Calculated properties

* amorphous SiO<sub>2</sub> surface with an OH density of 4.1 nm⁻², bis(ethylcyclopentadienyl)ruthenium adsorbed on a full inhibitor layer of pivalic acid (bound by tBuCOOH + OH* → C5H9O2* + H2O; 2.8 per nm²), supercell area of 1.45 nm²: transition-state theory on rev-vdW-DF2//r²SCAN+rVV10 (remark: not checked against measurements; one patch of a glass that a learned potential made; the slab has a lower form; with estimated vibrations) log10 of the rate constant of molecular desorption in s⁻¹ (150 °C) 12.8
* clean Ru(0001) surface, tetrakis(dimethylamido)hafnium adsorbed on a full inhibitor layer of 2,2,6,6-tetramethyl-3,5-heptanedione (enol) (bound by Hthd → C11H19O2* + ½ H2; 1.9 per nm²), less one molecule per cell,, supercell area of 1.57 nm²: transition-state theory on rev-vdW-DF2//r²SCAN+rVV10 (remark: not checked against measurements; with estimated vibrations) log10 of the rate constant of molecular desorption in s⁻¹ (150 °C) 11.6
* H-terminated Si(100)-(2×1), one H per surface dimer atom, butanethiol adsorbed, supercell area of 1.18 nm²: transition-state theory on HSE06-D3(BJ)//r²SCAN+rVV10 (remark: not checked against measurements) log10 of the rate constant of molecular desorption in s⁻¹ (150 °C) 12.0, log10 of the rate constant of molecular desorption in s⁻¹ (250 °C) 12.9
* clean Pt(111) surface, MoO2Cl2 adsorbed on a full inhibitor layer of butanethiol (bound by BuSH → C4H9S* + ½ H2; 5.4 per nm²), supercell area of 1.67 nm²: transition-state theory on rev-vdW-DF2//r²SCAN+rVV10 (remark: not checked against measurements; with estimated vibrations) log10 of the rate constant of molecular desorption in s⁻¹ (250 °C) 12.9
* bare Cu(111), tetrakis(dimethylamido)hafnium adsorbed on a full inhibitor layer of thiophene (bound by thiophene → C4H3S* + ½ H2; 4.7 per nm²), 1.48 nm² cell: transition-state theory on optB88-vdW//r²SCAN+rVV10 (remark: not checked against measurements; with estimated vibrations) log10 of the rate constant of molecular desorption in s⁻¹ (150 °C) 11.8
* clean W(110) surface, HfCl4 adsorbed on a full inhibitor layer of ethanol (bound by EtOH → C2H5O* + ½ H2; 6.7 per nm²), supercell area of 1.48 nm²: transition-state theory on r²SCAN+rVV10 (remark: not checked against measurements; with estimated vibrations) log10 of the rate constant of molecular desorption in s⁻¹ (150 °C) 12.8
* amorphous Al2O3 with 7.2 OH per nm², carrying the product of MoCl5 → MoCl4* + Cl* (with one of the surface's O pulled off it and onto the Mo in the product's settled form, so that the unit has no bond to the surface), H2 adsorbed, supercell area of 1.11 nm²: transition-state theory on HSE06-D3(BJ)//r²SCAN+rVV10 (remark: not checked against measurements; one patch of a glass that a learned potential made; the precursor's own reaction is doubtful; the slab has a lower form) log10 of the rate constant of molecular desorption in s⁻¹ (150 °C) 12.0, log10 of the rate constant of molecular desorption in s⁻¹ (250 °C) 12.0, log10 of the rate constant of molecular desorption in s⁻¹ (350 °C) 12.0, log10 of the rate constant of molecular desorption in s⁻¹ (450 °C) 11.9
* amorphous Ta<sub>2</sub>O<sub>5</sub> surface of 4.7 OH/nm² carrying the O-MoO<sub>2</sub>Cl* product of the MoO<sub>2</sub>Cl<sub>2</sub> step O-H* + MoO<sub>2</sub>Cl<sub>2</sub> → O-MoO<sub>2</sub>Cl* + HCl, H2 adsorbed, supercell area of 1.27 nm²: transition-state theory on HSE06-D3(BJ)//r²SCAN+rVV10 (remark: not checked against measurements; one patch of a glass that a learned potential made; the precursor's own reaction is doubtful; the reference surface relaxed to a lower form; the slab has a lower form) log10 of the rate constant of molecular desorption in s⁻¹ (150 °C) 12.7, log10 of the rate constant of molecular desorption in s⁻¹ (250 °C) 12.8, log10 of the rate constant of molecular desorption in s⁻¹ (350 °C) 12.8, log10 of the rate constant of molecular desorption in s⁻¹ (450 °C) 12.8
* clean Mo(110) surface, tetrakis(dimethylamido)hafnium adsorbed on a full inhibitor layer of butanal (bound by butanal → C4H7O* + ½ H2; 5.9 per nm²), supercell area of 1.54 nm²: transition-state theory on optB88-vdW//r²SCAN+rVV10 (remark: not checked against measurements; with estimated vibrations) log10 of the rate constant of molecular desorption in s⁻¹ (150 °C) 11.2, log10 of the rate constant of molecular desorption in s⁻¹ (250 °C) 12.7
* β-Si<sub>3</sub>N<sub>4</sub>(0001) slab with surface densities of 6.0 nm⁻² for Cl and 6.0 nm⁻² for NH, Mo(CO)6 adsorbed, supercell area of 1.50 nm²: transition-state theory on HSE06-D3(BJ)//r²SCAN+rVV10 (remark: not checked against measurements) log10 of the rate constant of molecular desorption in s⁻¹ (150 °C) 12.4
* TiN(111) fully covered by NH groups sitting where the next N atoms would be, H2 adsorbed, supercell area of 0.93 nm²: transition-state theory on optB88-vdW//r²SCAN+rVV10 (remark: not checked against measurements) log10 of the rate constant of molecular desorption in s⁻¹ (150 °C) 12.9, log10 of the rate constant of molecular desorption in s⁻¹ (250 °C) 12.9, log10 of the rate constant of molecular desorption in s⁻¹ (350 °C) 12.8, log10 of the rate constant of molecular desorption in s⁻¹ (450 °C) 12.8
* amorphous MoO<sub>3</sub> with an OH density of 4.1 nm⁻², as a model of native Mo oxide, MoO2Cl2 adsorbed on a full inhibitor layer of butylphosphonic acid (bound by BuPO3H2 + OH* → PC4H10O3* + H2O; 3.4 per nm²), less one molecule per cell,, supercell area of 1.46 nm²: transition-state theory on HSE06-D3(BJ)//r²SCAN+rVV10 (remark: not checked against measurements; one patch of a glass that a learned potential made; the reference layer relaxed to a lower form; with estimated vibrations) log10 of the rate constant of molecular desorption in s⁻¹ (250 °C) 10.5, log10 of the rate constant of molecular desorption in s⁻¹ (400 °C) 12.2
* model native oxide of W: a-WO<sub>3</sub>, 4.1 OH nm⁻², bis(dimethylamino)dimethylsilane adsorbed, supercell area of 1.46 nm²: transition-state theory on HSE06-D3(BJ)//r²SCAN+rVV10 (remark: not checked against measurements; one patch of a glass that a learned potential made) log10 of the rate constant of molecular desorption in s⁻¹ (150 °C) 11.5
* fluorine-functionalized amorphous HfO<sub>2</sub> at a coverage of 6.7 F/nm², full inhibitor layer of aniline (bound by aniline → aniline*), 3.3 molecules per nm² in a 1.19 nm² surface cell: transition-state theory on r²SCAN+rVV10 (remark: this method missed its lab check on layers' densities and losses; one patch of a glass that a learned potential made; the slab has a lower form) log10 of the rate constant of molecular desorption in s⁻¹ (150 °C) 6.6, log10 of the rate constant of molecular desorption in s⁻¹ (250 °C) 8.7, log10 of the rate constant of molecular desorption in s⁻¹ (350 °C) 10.1, log10 of the rate constant of molecular desorption in s⁻¹ (450 °C) 11.1
* bare TiSi<sub>2</sub> (C54) (001), tetrakis(dimethylamido)hafnium adsorbed on a full inhibitor layer of (dimethylamino)trimethylsilane (bound by SiMe3(NMe2) → SiC3H9* + C2H6N*; 1.3 per nm²), supercell area of 1.57 nm²: transition-state theory on r²SCAN+rVV10 (remark: not checked against measurements; the slab has a lower form; with estimated vibrations) log10 of the rate constant of molecular desorption in s⁻¹ (150 °C) 11.9
* H/4H-SiC(0001) (one H on every first-layer Si), (dimethylamino)trimethylsilane adsorbed, supercell area of 0.98 nm²: transition-state theory on r²SCAN+rVV10 (remark: not checked against measurements; on the hexagonally stacked one of this polytype's two terraces) log10 of the rate constant of molecular desorption in s⁻¹ (150 °C) 12.9